Au5In2Sb2 (space group P-3m1); HISS; calculated electronic band gap 0.00 eV
Cu2AlS3 (space group Cc), Al-site Ga, 1 in 6; HSE06 hybrid DFT; electronic density of states near the Fermi level (within about 0.4 eV) 0.391 states/eV per atom
Pd5Au2Sb (space group I4/mmm); v2-sregTM; calculated electronic band gap 0.00 eV
BaIrRhP2 (space group I-4m2), (100)-oriented surface, 3.9 Å film; BLYP (remark: doubtful: it includes the strain energy of another functional's geometry); surface energy per unit area 0.64 J/m2